CsLiCdO₂(010) slab (P-1), 11.2 Å thin film; r2SCAN; γ_surf: 0.6 J/m2
ordered Sr₀.₅Ca₁.₅Ge(110) slab (Pmc2₁), 8.5 Å thin film; r²SCAN+D3(BJ)-ATM; γ_surf: 0.9 J/m2
VPd(110) slab (P4/mmm), 7.5 Å thin film; PBEsol; γ_surf: 2.6 J/m2
wurtzite LiBr(10-10) slab (P6₃mc), 10.7 Å thin film; LDA (remark: doubtful: it includes the strain energy of another functional's geometry); γ_surf: 0.3 J/m2
TiPdP(001) slab (Pnma), 3.6 Å thin film; HSE12s (remark: doubtful: it includes the strain energy of another functional's geometry); γ_surf: 1.8 J/m2
IrCoPtAl (P4mm), (110) surface, 5.9 Å film; PET-OMat-S (machine-learned potential); γ_surf: 2.0 J/m2
La₃Bi₂Se(10-10) slab (P-3m1), 15.7 Å thin film; PBEsol; γ_surf: 1.2 J/m2
Ba₃IrO₆(010) slab (C2/m), 9.0 Å thin film; HISS (remark: not the ground state; doubtful: it includes the strain energy of another functional's geometry); γ_surf: 1.0 J/m2
RuSb (Pnma), (010) surface, 9.5 Å film; r2SCAN; γ_surf: 1.6 J/m2
NiCu3Al3 (R3m), (11-20) surface, 4.0 Å film; HSEsol (remark: doubtful: it includes the strain energy of another functional's geometry); γ_surf: 1.7 J/m2
KCNSe(010) slab (Pbcm), 6.7 Å thin film; r2SCAN; γ_surf: 0.2 J/m2
CdTiTeO₆(11-20) slab (P312), 5.2 Å thin film; r²SCAN+D3(BJ)-ATM; γ_surf: 1.3 J/m2